Computed values

Task: estimate the DFT-r2SCAN result for an O atom (bonded to 4 In; 2.66 Å from the defect) at an O vacancy holding two H (charge +2; as one H on metal and a hydroxyl; the missing O was bonded to 3 In; nearest metals In at 2.1 Å, In at 2.1 Å, In at 2.3 Å, In at 3.4 Å and In at 3.6 Å) in amorphous In-Zn mixed oxide with a molar In-to-Zn ratio of 5:1 (remark: such values missed their lab check; a learned potential made the glass; includes a lasting rearrangement of the glass).
Answer: ¹⁷O quadrupolar coupling constant C_Q -1.86 MHz and asymmetry parameter η of the electric field gradient tensor 0.32

Q: What does a collision-limit estimate on r²SCAN-D4//PBE0-D3(BJ) give for the gas-phase reaction [Cu(OH)]2 → 2 Cu(OH) (remark: not checked against measurements)?
A: The log10(k∞,max/s⁻¹) at 200 °C is -7.6, the log10(k∞,max/s⁻¹) at 300 °C is -3.4 and the log10(k∞,max/s⁻¹) at 400 °C is -0.4.

Task: estimate the harmonic transition-state theory on optB88-vdW//rev-vdW-DF2 result for the dissociation of adsorbed CHCH₂CH₂C into adsorbed CCH₂CH₂C and H on Ir(111) (remark: the same calculation in rev-vdW-DF2 missed its lab check on barriers; the saddle has no imaginary mode on a rigid slab).
Answer: log10 of the rate constant of the forward reaction in s⁻¹ at 200 °C 12.7, log10 of the rate constant of the forward reaction in s⁻¹ at 300 °C 12.7, log10 of the rate constant of the forward reaction in s⁻¹ at 400 °C 12.8 and log10(k_rev/s⁻¹) at 300 °C, per site at unit coverages 6.5

Q: What does PBE0-D3(BJ) give for gaseous [HfPh4]2?
A: The permanent electric dipole moment is 2.94 D, the highest occupied molecular orbital eigenvalue, ε_HOMO is -6.69 eV, the computed ΔE_HOMO-LUMO is 4.54 eV, the ZPE correction to the electronic energy is 1895.9 kJ mol⁻¹, the S° at T = 298 K is 1112 J/(mol K) and the harmonic frequency of the mode with the highest IR intensity is 721 cm⁻¹.

Task: estimate the DFT-r2SCAN result for Te_O in α-quartz SiO₂ (net spin 1 μB at charge +1 and 0 μB at charge 0) (remark: such barriers missed their lab check, and real ones can be far lower).
Answer: ΔEb for hole capture, q = 0 (classical, from potential energy curves along the configuration coordinate) 0.42 eV and Marcus hole-capture barrier, q = 0 0.37 eV

Q: What does r²SCAN+rVV10 give for polar orthorhombic (Pca21) Hf0.5Zr0.5O2 with Ti on 6.25% of the cation sites (clamped to the polar phase's (001) plane at +2% biaxial strain, in its own lowest orientation, one quasi-random Hf15Zr15Ti2O64 cell) (remark: not checked against measurements)?
A: The min(apc, bpc, cpc) is 4.972 Å, the intermediate pseudocubic lattice parameter is 5.119 Å and the length of the longest pseudocubic cell edge is 5.348 Å.

Task: estimate the HISS result for an O vacancy near the interface of SiO2 on the polar faces of 4H-SiC (5.0 Å into the amorphous SiO2 from interface 1, the Si face, (0001), of 4H-SiC against SiO2, at a site bonded to 2 Si) (remark: one site in one model; shallow levels aren't counted).
Answer: thermodynamically stable charge state with EF at the 4H-SiC valence band maximum 2 e and stable charge state for EF at the 4H-SiC conduction band minimum 0.00 e

Task: estimate the DD-RSH-CAM result for C_Pb in rhombohedral ordered PbZr₀.₅Ti₀.₅O₃ (R3m, #160) (on the 3a site with 9 O neighbours at a mean 2.77 Å) (remark: this charge state isn't settled).
Answer: shortest C–O separation, defect charge +2 1.26 Å, off-center distance of the C dopant, charge state +2 1.59 Å, shortest C–O separation, defect charge -1 1.28 Å, off-center distance of the C dopant, charge state -1 1.63 Å, shortest C–O separation, defect charge -4 1.44 Å and off-center distance of the C dopant, charge state -4 2.39 Å

Task: estimate the ωB97M-V//ωB97X-D3(BJ) result for the Cl-loss channel forming Zr(OH)₂⁻ in DEA to gaseous ZrCl(OH)₂ (remark: not checked against measurements).
Answer: thermochemical onset at 0 K 4.86 eV

Q: What does HSE06 (partly with r²SCAN force constants) + T-matrix and Boltzmann transport give for C_Be in bromellite (BeO) (charge -4, C relaxed off the site, like an interstitial beside a vacancy, no free-carrier scattering, 1e20 defects/cm³, averaged over directions) (remark: the same calculation in r2SCAN missed its lab check on dopants that give free carriers; the defect's scattering is probably a little low)?
A: The phonon thermal conductivity at 300 K with defect-induced force-constant changes but no mass difference is 96.0 W m-1 K-1.

Q: What does r²SCAN+rVV10 with PBEsol's Born charges and ε∞ give for rutile TiO2 with 2 Al for Ti and 1 O vacancy in 16 formula units (lowest arrangement found, (101) film clamped to the lattice of SnO2, space group P1, the ideal rutile cell's axes, single domain at 0 K and fixed strain) (remark: this method missed its lab check; the rutile cell can't hold a distortion that may lower it; for one orientation of the dopants; undoped rutile TiO2 comes out much too soft)?
A: The isotropic average of the static dielectric tensor is 155, the static out-of-plane permittivity is 82.7, the static dielectric constant along a is 177, the zero-frequency dielectric constant for E ∥ b is 179 and the εc(0) is 110.

Q: What does transition-state theory on optB88-vdW//r²SCAN+rVV10 give for MoOCl4 adsorbed on a full inhibitor layer of butanal (bound by butanal → C4H7O* + ½ H2; 5.6 per nm²) on clean TiN (100) facet (1.78 nm² cell, gas at 10 Pa) (remark: not checked against measurements; each molecule is taken to wait as the bound ion; the adsorbed precursor is ionized, so this holds only at about one per cell; with estimated vibrations)?
A: The log₁₀ of the equilibrium fractional surface coverage of the undissociated molecule at 400 °C, reactions excluded is -0.8.